Computed values

Q: What does DD-PBE0 on HSE06 geometries give for the Al–N complex (AlHf–NO) in ferroelectric orthorhombic HfO2 (q = -1, S = 1/2, 3-fold coordinated O site with a mean Hf–O distance of 2.10 Å, approximate C1 symmetry) (remark: the electron may be partly the host's own)?
A: The total spin population on the Al atoms is 0.00 electrons, the total spin population on the Hf atoms is -0.01 electrons, the total spin population on the N atoms is 0.86 electrons and the total spin population on the O atoms is 0.15 electrons.

Task: estimate the PBEsol on HSE06 geometries result for the Mg–Si complex (MgAl–SiAl) in AlN (q = +1, S = 1/2, approximately C1 symmetry).
Answer: total spin population on the Al atoms 0.02 electrons, total spin population on the Mg atoms 0.02 electrons, total spin population on the N atoms 0.97 electrons and total spin population on the Si atoms 0.00 electrons

Q: What does DD-PBE0 on HSE06 geometries give for an Ir-for-Al substitution (IrAl) in α-Al2O3 (Q = +2, S = 1, ~C1)?
A: The total spin population on the Al atoms is 0.02 electrons, the total spin population on the Ir atoms is 1.27 electrons and the total spin population on the O atoms is 0.70 electrons.

Q: What does PBEsol on HSE06 geometries give for the Al–Be complex (AlGa–BeGa) in β-Ga2O3 (charge +1, spin 1, on the Ga site with 4 O at a mean 1.84 Å and the Ga site with 6 O at a mean 2.00 Å, about C1 symmetry)?
A: The total spin population on the Al atoms is 0.00 electrons, the total spin population on the Be atoms is -0.01 electrons, the total spin population on the Ga atoms is -0.03 electrons and the total spin population on the O atoms is 2.04 electrons.

Task: estimate the r2SCAN on HSE06 geometries result for the Al–N complex (AlTi–NO) in anatase TiO2 (I41/amd) (+1 charge state, S = 1/2, symmetry close to Cs).
Answer: total spin population on the Al atoms 0.00 electrons, total spin population on the N atoms 0.63 electrons, total spin population on the O atoms 0.35 electrons and total spin population on the Ti atoms 0.03 electrons

Task: estimate the r2SCAN on HSE06 geometries result for the Al–B complex (AlSi–BSi) in hafnon (HfSiO4) (-1 charge state, S = 1/2, symmetry close to Cs).
Answer: total spin population on the Al atoms 0.00 electrons, total spin population on the B atoms -0.02 electrons, total spin population on the Hf atoms -0.02 electrons, total spin population on the O atoms 1.04 electrons and total spin population on the Si atoms 0.00 electrons

Q: What does DFT-HSE06 give for the Al–C complex (AlZr–CO) in ordered Hf0.5Zr0.5O2 (Pc) (polar orthorhombic polymorph, (001) planes occupied alternately by hafnium and zirconium, net charge 0, electron spin 1/2, at the oxygen position averaging 2.11 Å from 1 Hf and 2 Zr, symmetry close to C1)?
A: The total spin population on the Al atoms is 0.01 electrons, the total spin population on the C atoms is 0.76 electrons, the total spin population on the Hf atoms is 0.01 electrons, the total spin population on the O atoms is 0.20 electrons and the total spin population on the Zr atoms is 0.02 electrons.

Q: What does DFT-HSE06 give for the Al–Cl complex (AlSi–ClC) in 4H-SiC (4H polytype, C(h) and Si(k) sites, q = -1, S = 1/2, ~C1)?
A: The total spin population on the Al atoms is 0.00 electrons, the total spin population on the C atoms is 0.29 electrons, the total spin population on the Cl atoms is 0.02 electrons and the total spin population on the Si atoms is 0.69 electrons.

Task: estimate the PBEsol on HSE06 geometries result for the Al–O complex (AlSi–ON) in sinoite (Si2N2O) (q = -1, S = 1/2, approximately C1 symmetry) (remark: this charge is never the stable one).
Answer: total spin population on the Al atoms 0.00 electrons, total spin population on the N atoms 0.22 electrons, total spin population on the O atoms 0.14 electrons and total spin population on the Si atoms 0.63 electrons

Task: estimate the DFT-HSE06 result for Al on C's site next to Al on C's site in C (Fd-3m) (charge +1, spin 1/2, about Cs symmetry).
Answer: total spin population on the Al atoms 0.05 electrons and total spin population on the C atoms 0.95 electrons

Task: estimate the DD-PBE0 on HSE06 geometries result for the Al–N complex (AlIn–NO) in c-In2O3 (q = 0, S = 1/2, 6-fold coordinated In site with a mean O–In distance of 2.18 Å, approximate C1 symmetry).
Answer: total spin population on the Al atoms -0.01 electrons, total spin population on the In atoms 0.01 electrons, total spin population on the N atoms 0.82 electrons and total spin population on the O atoms 0.18 electrons